With r2SCAN meta-GGA, we obtain for C14 Laves phase HoTc2 an average Bader volume of Ho of 15.2 Å3 and an average Bader volume of Tc of 19.5 Å3. With r2SCAN+rVV10, we obtain for lead bromide iodide (space group Pnma) an average Bader volume of Pb of 25.4 Å3, an average Bader volume of I of 43.3 Å3 and an average Bader volume of Br of 32.2 Å3. Calculations on In1 Pd1 Pt1 (space group C2/m) with r2SCAN meta-GGA yield an average Bader volume of Pd of 16.4 Å3, an average Bader volume of Pt of 19.0 Å3 and an average Bader volume of In of 14.4 Å3. Calculations on Ac1 In1 O3 (space group Pnma) with r2SCAN meta-GGA yield an average Bader volume of In of 11.3 Å3, an average Bader volume of Ac of 21.1 Å3 and an average Bader volume of O of 13.8 Å3.